{"formula": "selenium monosulfide (SeS)", "sg": "P1, #1", "xc": "HSE06+D3", "volume [Å³ per atom]": 29.0}
{"formula": "Cs2ThBr6", "sg": "Fm-3m", "xc": "DD-RSH-CAM", "computed band gap [eV]": 7.03}
{"formula": "Hf2Ir2Co2InSn", "sg": "P-4m2, #115", "case": "same cell size and shape as Hf2Ir2Co2ZnIn", "xc": "DFT (PBEsol)", "reflectance at 589 nm [%]": 47.78, "refractive index at 589 nm": 4.133, "extinction coefficient at 589 nm": 2.304, "refractive index at 193 nm": 1.762, "extinction coefficient at 193 nm": 2.386}
{"formula": "AgPd4Sn", "sg": "F-43m, #216", "xc": "DFT (PBEsol)", "density [g/cm³]": 10.78, "mean distance to the nearest neighbour [Å]": 2.758, "lattice constant a [Å]": 7.380, "mean distance from the Pd site to its 6 nearest neighbours [Å]": 2.609}
{"formula": "LuSeO3F", "sg": "P-1, #2", "case": "(001) in-plane biaxial strain of -1.5%", "xc": "AK13", "computed smallest direct gap [eV]": 5.111}
{"formula": "Ga2Se2Te", "sg": "I41md", "case": "+1.5% biaxial strain in the (001) plane, other dimensions held", "xc": "MACE-MPA-0 (machine-learned potential)", "energy relative to the unstrained cell [meV/atom]": 2.529, "mean in-plane stress, positive in tension [GPa]": 0.873}
{"formula": "Co2Ga2Sn", "sg": "P-3m1, #164", "xc": "HSE12", "volume [Å³ per atom]": 14.5}
{"formula": "NiSiP2", "sg": "P-4m2", "case": "+0.5% biaxial strain in the (001) plane", "xc": "r2SCAN meta-GGA", "density of states within about 0.2 eV of the Fermi level [states/eV per atom]": 0.406, "mean Fermi velocity [10⁵ m/s]": 5.112, "energy relative to the unstrained cell [meV/atom]": 0.384, "mean in-plane stress, positive in tension [GPa]": 0.622}
{"formula": "MnAuIn", "sg": "I4mm", "xc": "DFT (PBEsol)", "density [g/cm³]": 11.74, "mean distance to the nearest neighbour [Å]": 2.761, "lattice constant a [Å]": 3.084, "lattice constant c [Å]": 10.90, "mean distance from the In site to its 10 nearest neighbours [Å]": 2.939}
{"formula": "ordered ZrW0.5Mo0.5Cr", "sg": "C2/m, #12", "xc": "revTPSS", "remark": "doubtful: it includes the strain energy of another functional's geometry", "formation energy [eV per atom]": -0.03}
{"formula": "Cs2Ag2HfS4", "sg": "C222", "case": "on the lattice of Cs2Na2HfS4", "xc": "r2SCANh", "computed smallest direct gap [eV]": 3.327}
{"formula": "K2AgAuTe2", "sg": "P-6m2, #187", "xc": "DFT (PBEsol)", "bulk modulus [GPa]": 30}
{"formula": "KNaCdSnS4", "sg": "I-4, #82", "case": "sheared by +2.25% between the [100] and [001] axes", "xc": "DFT (PBEsol)", "electron effective mass [electron masses]": 0.28}
{"formula": "Y2MnNi4As3", "sg": "P-4m2, #115", "xc": "DFT (PBEsol)", "bulk modulus [GPa]": 137}
{"formula": "TaRu2In", "sg": "Fm-3m, #225", "case": "sheared by +6.75% between the [110] and [001] axes", "xc": "r2SCAN+SOC", "computed band gap [eV]": 0.00}
{"formula": "sodium trichlorostannate (NaSnCl3)", "sg": "Cm, #8", "xc": "GW (G0W0@r2SCAN)", "computed band gap [eV]": 4.98}
{"formula": "HfPtS4", "sg": "C2/m, #12", "xc": "HSE06+D3(BJ)", "computed band gap [eV]": 1.36}
{"formula": "AgAu4AlSn2", "sg": "Pmm2, #25", "case": "same cell size and shape as AgAu4InSn2", "xc": "SG4", "density of states within about 0.2 eV of the Fermi level [states/eV per atom]": 0.297}
{"formula": "Sr2AgBi", "sg": "Fm-3m", "xc": "WC", "computed band gap [eV]": 0.00}
{"formula": "Fe6Co", "sg": "R-3m", "xc": "DFT (PBEsol)", "density of states within about 0.2 eV of the Fermi level [states/eV per atom]": 0.833, "spin polarisation near the Fermi level [%]": 34.56, "largest spin moment on one atom [μB]": 2.443, "magnetocrystalline anisotropy (positive for an easy axis) [meV/atom]": 0.003, "magnetocrystalline anisotropy per volume (positive for an easy axis) [MJ/m³]": 0.042, "orbital moment of the most magnetic element [μB]": 0.047}
{"formula": "Pb4SSe3", "sg": "R-3m", "case": "on the lattice of Ba4SSe3", "xc": "DFT (PBEsol)", "computed band gap [eV]": 0.72}
{"formula": "Zr4Co7Ge6", "sg": "Im-3m, #229", "xc": "DFT (PBEsol)", "formation energy [eV per atom]": -0.67}
{"formula": "SiGe7", "sg": "P-4m2", "case": "at 4.5 GPa", "xc": "r2SCAN meta-GGA", "electron effective mass [electron masses]": 0.26}
{"formula": "CaMn2NP", "sg": "Cmcm, #63", "xc": "MACE-MPA-0 (machine-learned potential)", "volume [Å³ per atom]": 12.9}